Computed values

PBEsol+DMFT predicts that Ta₂Co₃Au₂ (No. 166) has a theoretical bandgap energy of 0.00 eV.

HLE16 gives Pb6S5Se (C2/m) (remark: doubtful) a reciprocal of the direction-averaged inverse hole effective mass of 0.242 m_e.

HSE12s predicts that SnSeTe (No. 62) has a DOS near EF (about ±0.4 eV) of 0.096 states/eV per atom.

PBEsol predicts that S at the O position (site 2 of 2) in LiLa₂AuO₂Te₂ (No. 115) (1-in-8 replacement) has a substitution energy E_sub of 3.72 eV.

HSE06 predicts that Mn₅Fe₂Ni₃ (No. 123) (remark: doubtful: the run may have ended in a false, metastable or unconverged electronic or spin state) has a DOS near EF (about ±0.2 eV) of 0.199 states/eV per atom, a spin polarization near EF of 99.98 % and a max. atomic spin moment ms of 3.939 μ_B.

PBEsol predicts that MgMn4ZnSe6 (Amm2) (remark: doubtful: the cell and its end members may not have kept one structure) has a formation energy referenced to the P6̄2m phases of MgMn₅Se₆ and MgZn₅Se₆ of -2.925 meV atom⁻¹.

PBEsol gives Ca₄Pd₃Zn (No. 25) a V/N of 23.3 Å^3/atom.

MACE-MPA-0 (machine-learned potential) gives the (100) surface of CaBiO2I (I4mm) (6.0 Å film) a surface energy σ of 0.70 J/m².